{"compound": "β-ZnP2", "space_group": "P21/c", "system": "(110) surface, ending in 2 Zn over ZnP, from the bulk band edges", "method": "HSE06", "E_vac − E_VBM [eV]": 4.8}
{"compound": "Al2Zr3(101) slab", "space_group": "P4_2/mnm", "system": "top layer ZrAl, then Zr", "method": "r²SCAN", "outward displacement of the outermost Zr atoms relative to the slab centre [angstrom]": -0.20, "outward displacement of the outermost Al atoms relative to the slab centre [angstrom]": 0.01}
{"compound": "HfZrO4", "space_group": "Pc", "system": "La on Zr's site next to Ta on Hf's site, an ordered alloy", "method": "HSE06", "remark": "some electrons of La_Zr–Ta_Hf(-4) may be the host's own", "transition level (-1/-4) above Ev [eV]": 5.15, "transition level (-1/-4) below Ec [eV]": 0.44}
{"compound": "Pd0.375Cd0.625Se", "space_group": "P6_3mc", "system": "substitutionally disordered alloy", "method": "HSE06", "remark": "The cell didn't keep the structure that is given, since its atoms moved up to 1.2 Å from their sites, the atoms of one kind of site moved 0.47 Å together and it was strained by 12%, so its values are those of a distorted form", "calculated bandgap [eV]": 0.5}
{"compound": "ferroelectric orthorhombic ZrO2", "system": "point defect Cr_Zr", "method": "r²SCAN with HSE06 band edges", "zero-phonon line for electron capture in charge state 0 [eV]": 3.42, "Franck–Condon relaxation energy on electron trapping by the 0 charge state [eV]": 1.18, "mean phonon energy ħω for electron capture at q = 0 [meV]": 70, "lower-bound estimate of the Huang–Rhys parameter S for electron trapping in charge state 0": 16.8, "classical barrier for nonradiative electron capture in the 0 charge state [eV]": 1.07, "peak emission energy Eem for electron capture at charge 0 (if radiative) [eV]": 2.24}
{"compound": "BiEu2S4(100) slab", "space_group": "Pnma", "system": "top layer S, then Eu", "method": "r²SCAN", "work function Φ [eV]": 4.5}
{"compound": "InLiK2As2", "space_group": "Cmce", "system": "point defect In_Li", "method": "r²SCAN+rVV10 with HSE06 band edges", "remark": "further charges may be stable", "photoluminescence linewidth at 300 K for recombination of a valence-band hole with the defect in charge state +1 [eV]": 0.28}
{"compound": "AgBaSb", "space_group": "P6_3/mmc", "system": "point defect Sn_Sb", "method": "HSE06", "acceptor level (0/-1) above Ev [eV]": 0.00, "acceptor level (0/-1) below Ec [eV]": 0.51}
{"compound": "LaAs2", "space_group": "P2_1/c", "system": "point defect V_As, 4e (0.46, 0.15, 0.67)", "method": "DD-RSH-CAM", "remark": "further charges may be stable", "donor level (+1/0) above Ev [eV]": 0.24, "donor level (+1/0) below Ec [eV]": 0.01}
{"compound": "ZrMg4N4", "space_group": "P-1", "system": "point defect Al_Zr", "method": "r²SCAN with HSE06 band edges", "zero-phonon line for electron capture in charge state 0 [eV]": 1.61, "Franck–Condon relaxation energy on electron trapping by the 0 charge state [eV]": 0.60, "mean phonon energy ħω for electron capture at q = 0 [meV]": 60, "lower-bound estimate of the Huang–Rhys parameter S for electron trapping in charge state 0": 9.9, "classical barrier for nonradiative electron capture in the 0 charge state [eV]": 0.43, "peak emission energy Eem for electron capture at charge 0 (if radiative) [eV]": 1.01}
{"compound": "In4CuAg3Te8(101) slab", "space_group": "P-4", "system": "top layer 2 Te, then 2 In, from the bulk band edges", "method": "r²SCAN+rVV10", "electron affinity [eV]": 4.6}
{"compound": "GdNO5H2", "space_group": "P2_1", "method": "r²SCAN+rVV10", "monolayer EA [eV]": 4.19, "vertical distance between the top and bottom atoms of a layer [angstrom]": 8.85, "interlayer distance in the bulk crystal [angstrom]": 7.61, "closest interlayer contact distance [angstrom]": 1.85}
{"compound": "ordered BeTe0.5Se0.5", "space_group": "I-42d", "system": "point defect H_i", "method": "HSE06", "transition level (+1/-1) above Ev [eV]": 1.12, "transition level (+1/-1) below Ec [eV]": 1.84}
{"compound": "BaPtAs", "space_group": "P213", "system": "(210) surface, ending in Pt over Pt and BaAs", "method": "r²SCAN+rVV10", "work function Φ [eV]": 3.0}
{"compound": "ordered Mg0.5Cd0.5GeP2(110) slab", "space_group": "I-4", "system": "top layer P, then CdGe, from the bulk band edges", "method": "r²SCAN", "E_vac − E_VBM [eV]": 5.6}
{"compound": "2H-MoS2", "space_group": "P63/mmc", "system": "As on S's site, in the growth that favours it most", "method": "r²SCAN+rVV10 with HSE06 band edges", "charge-state 0 formation energy (EF at the VB maximum) [eV]": 0.97, "charge-state -1 formation energy (EF at the VB maximum) [eV]": 1.06}
{"compound": "AuLaOSe(001) slab", "space_group": "Cmme", "system": "top layer half a plane of Au, then Se, from the bulk band edges", "method": "r²SCAN", "electron affinity [eV]": 4.5}
{"compound": "DyAl3", "space_group": "R-3m", "system": "(10-11) surface, ending in DyAl over Dy", "method": "r²SCAN", "work function Φ [eV]": 3.3}
{"compound": "Sr3Pd", "space_group": "Cmcm", "method": "r²SCAN+rVV10", "E_form [eV per atom]": -0.3}
{"compound": "AlAgTeSe(010) slab", "space_group": "Cc", "system": "top layer AgTe, then AlSe", "method": "r²SCAN+rVV10", "surface formation energy [J/m²]": 0.5}
{"compound": "MoCoF6(0001) slab", "space_group": "R-3", "system": "top layer Co, then 3 F, from the bulk band edges", "method": "HSE06", "electron affinity [eV]": 6.8}
{"compound": "Al20V2U(100) slab", "space_group": "Fd-3m", "system": "top layer 2 Al, then UAl4", "method": "r²SCAN", "work function Φ [eV]": 4.2}
{"compound": "zinc-blende GaP", "system": "Si_Ga–V_Ga pair", "method": "r²SCAN", "remark": "Si_Ga–v_Ga can rearrange into a lower defect", "lowest calculated energy vs. the NN pair (charge -2, separation 5.45 Å) [eV]": 0.31}
{"compound": "CuTb2Ge4O12(111) slab", "space_group": "P-1", "system": "top layer GeO, then O", "method": "r²SCAN", "outward displacement of the outermost Ge atoms relative to the slab centre [angstrom]": -0.46, "outward displacement of the outermost O atoms relative to the slab centre [angstrom]": -0.26}